DFT results

LDA gives ZrReS₂Te₂ in P6̄m2 a mean density of states in a window of roughly ±0.2 eV centred on EF of 0.851 states/eV per atom and a largest local magnetic moment (spin contribution) of 0.000 μ_B.

PBE predicts that Zr₂MoRh₃ in R3̄m (-1.5% isotropic strain within the (0001) plane) has a mean density of states in a window of roughly ±0.2 eV centred on EF of 0.858 states/eV per atom, a ΔE vs. the undeformed cell of 7.989 meV per atom and an average in-plane stress (σxx + σyy)/2 (tensile > 0) of -5.233 GPa.

PBEsol predicts that ReSTe in R3m (at 6 gigapascals) has a mean density of states in a window of roughly ±0.2 eV centred on EF of 0.664 states/eV per atom and a Fermi velocity averaged over the Fermi surface of 3.707 10⁵ m/s.

revTPSS gives Ba₂RuSnO₆ in P4/mmm ([100] axis strained uniaxially by -1%) a mean density of states in a window of roughly ±0.2 eV centred on EF of 0.258 states/eV per atom, a spin polarisation of the electronic states near the Fermi level of -76.49 % and a largest local magnetic moment (spin contribution) of 1.456 μ_B.

PBE gives hcp Rb in P63/mmc a mean density of states in a window of roughly ±0.2 eV centred on EF of 0.909 states/eV per atom.

RPBE gives MnP-type NiGe a mean density of states in a window of roughly ±0.2 eV centred on EF of 0.294 states/eV per atom.

LDA gives SrRuS3 in Pm-3m a mean density of states in a window of roughly ±0.2 eV centred on EF of 1.112 states/eV per atom, a spin polarisation of the electronic states near the Fermi level of -0.96 % and a largest local magnetic moment (spin contribution) of 1.234 μ_B.

r2SCAN predicts that ordered TiSi₀.₅Ge₁.₅ in C2 (+1% [001] uniaxial strain, lateral dimensions fixed) has a mean density of states in a window of roughly ±0.2 eV centred on EF of 0.343 states/eV per atom, a ΔE vs. the undeformed cell of 1.333 meV per atom and a uniaxial stress (tension positive) of 3.009 GPa.

r2SCAN predicts that Fe₆CoPd in Amm2 (shear strain of +2.25% between the [100] and [010] directions) has a mean density of states in a window of roughly ±0.2 eV centred on EF of 0.414 states/eV per atom, a spin polarisation of the electronic states near the Fermi level of -39.33 % and a largest local magnetic moment (spin contribution) of 2.968 μ_B.

AM05 gives SiC in Pm a mean density of states in a window of roughly ±0.2 eV centred on EF of 0.208 states/eV per atom.

PBE predicts that PtPdSi2 in Pmn21 (-2% biaxial strain in the (001) plane) has a mean density of states in a window of roughly ±0.2 eV centred on EF of 0.297 states/eV per atom, a ΔE vs. the undeformed cell of 8.793 meV per atom and an average in-plane stress (σxx + σyy)/2 (tensile > 0) of -4.696 GPa.

PBEsol predicts that L10 FeNi has a mean density of states in a window of roughly ±0.2 eV centred on EF of 0.621 states/eV per atom, a Fermi velocity averaged over the Fermi surface of 4.495 10⁵ m/s, a spin polarisation of the electronic states near the Fermi level of -35.21 % and a largest local magnetic moment (spin contribution) of 2.564 μ_B. Experimentally, Fe0.5Ni0.5 (alloy, Fm-3m) has an ordered moment of 2.6 μB (for Fe, neutron diffraction and magnetometry).